1. ordered Hg0.2Zn0.8Te in R3m, No. 160: TM (remark: doubtful: it includes the strain energy of another functional's geometry) E_form -0.27 eV/atom